| Crystal | Space group | Theory | Remark | DOS within ~0.2 eV of EF [states/eV per atom] | Electron spin polarization in an energy window around EF [%] | Maximum atom-resolved spin moment [μB] |
|---|---|---|---|---|---|---|
| URh2Ge2 | P4/nmm | MS-B86bl | not the ground state | 1.770 | 68.09 | 2.030 |